Computed values

Compound & Case & Method & ⁶⁹Ga nuclear quadrupole coupling eQV_zz/h [MHz] & ∫(ρ↑ − ρ↓) dV over the atom's Voronoi cell [electrons] \\
\hline
alpha-gallium(III) nitride & Sn replacing Ga adjacent to the N vacancy (SnGa–VN), charge +1, spin 1/2, about C1 symmetry, nucleus: Ga with 4 N at 1.93 to 1.95 Å, 3.13 Å from the atom with the most spin & r2SCAN on HSE06 geometries & -4.70 & 0.007 \\